Simulation summary

Calculations on the reaction O-H* + HfCp(OMe)3 → O-Hf(OMe)3* + CpH (HfCp(OMe)3 = (cyclopentadienyl)trimethoxohafnium) at a full inhibitor layer of butanethiol (bound by BuSH + OH* → C4H9S* + H2O; 3.3 per nm²), less one molecule per cell, on a-HfO2 (6.7 OH/nm²) (1.19 nm² slab cell, gas phase at 10 Pa) with transition-state theory on rev-vdW-DF2//r2SCAN+rVV10 (remark: not checked against measurements; one patch of a glass that a learned potential made; with estimated vibrations) yield a log10(net TOF / s⁻¹) at 150 °C, without competing reactions of -7.5, a log10(net TOF / s⁻¹) at 250 °C, without competing reactions of -7.5 and a log10(net TOF / s⁻¹) at 350 °C, without competing reactions of -7.4.
With transition-state theory on rev-vdW-DF2//r2SCAN+rVV10, we obtain for the reaction NiCp2 → Ni(C5H5)* + C5H5* (NiCp2 = bis(cyclopentadienyl)nickel) on bare TiN(100) (1.16 nm² cell, gas at 10 Pa) (remark: this method missed its lab check on sticking probabilities; from a constrained structure, not a true saddle; with estimated vibrations) a log kb (base 10, backward reaction, s⁻¹) at 250 °C of -2.2 and a log10 of the reactive sticking coefficient at 250 °C of 0.0.
With transition-state theory on optB88-vdW//r2SCAN+rVV10, we obtain for TiI4 adsorbed on a full inhibitor layer of butanethiol (bound by BuSH → C4H9S* + ½ H2; 5.7 per nm²), less one molecule per cell, on clean Ru(0001) surface (1.57 nm² supercell) (remark: not checked against measurements; the adsorbed precursor is ionized, so this holds only at about one per cell; with estimated vibrations) an Ea(molecular desorption, 400 °C) in the Arrhenius rate law of 1.00 eV, a log10 of the rate constant for non-dissociative desorption in s⁻¹ at 250 °C of 7.7, a log10 of the rate constant for non-dissociative desorption in s⁻¹ at 400 °C of 9.9 and a log10 of the rate constant for non-dissociative desorption in s⁻¹ at 550 °C of 11.2.
Calculations on the reaction C3H9Si* → CH3* + C2H6Si* at a full inhibitor layer of chlorotrimethylsilane (bound by SiMe3Cl → SiC3H9* + Cl*; 2.0 per nm²) on bare W(110) (1.48 nm² cell) with r2SCAN+rVV10 yield a Si–C separation at the saddle point for the bond that breaks of 2.40 Å, a lower bound for the imaginary normal-mode frequency of the first-order saddle point of 226 1/cm and an Ea(with ZPE) − Ea(without ZPE) of -0.04 eV.